vanadium molybdenum tantalum carbide VMo₂TaC₄ (space group No. 160) by PET-OMAD-S (machine-learned potential) -> bulk elastic modulus 311 GPa
potassium tantalum niobium oxide K₂TaNbO₆ (space group No. 38), +1.5% biaxial strain in the (001) plane by GW (G₀W₀@PBE) -> calculated minimum direct band gap 2.811 eV
vanadium chromium silicide VCr₃Si₄ (space group No. 146), +2.4% biaxial strain in the (0001) plane, other dimensions held by PBEsol -> density of states within about 0.2 eV of the Fermi energy 0.960 states/eV per atom, E_strain 20.50 meV per atom, average in-plane stress (σxx + σyy)/2 (tensile > 0) 10.66 GPa
graphite (carbon) (space group No. 194), +3% biaxial strain in the (0001) plane by rVV10 (remark: doubtful) -> c lattice constant 6.775 Å, (0001) out-of-plane strain 0.629 %; vs lab value: unstrained C (graphite, P63/mmc): a = 2.46, c = 6.69 Å (293 K)